Q: What does HSE06 on r²SCAN+rVV10 geometries give for Mg in place of Al paired with Hf in place of Al at the 180° domain wall on (11-20) in wurtzite AlN (the armchair inversion boundary, charge 0, defect at (0.333, 0.667, 0) and (-0.667, -0.333, 0) of the non-polar parent's cell, one defect per 107 Å² of wall) (remark: not checked against measurements)?
A: The domain-wall binding energy of the defect (positive = bound) is -0.002 eV and the unsigned energy difference of the defect between the two domains is 0.000 eV.

Q: What does DFT (r2SCAN) give for a Zn atom (bonded to 5 O; 2.52 Å from the defect) at an O vacancy (charge 0; the missing O was bonded to 2 In, 1 Ga and 1 Zn; nearest metals Ga at 1.3 Å, In at 2.0 Å, In at 2.4 Å, Zn at 2.5 Å and In at 3.5 Å) in amorphous In-Ga-Zn-O (In:Ga:Zn = 4:1:1) (remark: not checked against measurements; a learned potential made the glass; with the core hole its sign may differ)?
A: The Zn 1s binding energy shift in the initial-state approximation, relative to the Zn mean in the pristine film is 0.25 eV and the Zn 1s binding energy shift in the initial-state approximation, relative to the same atom without the defect is 0.38 eV.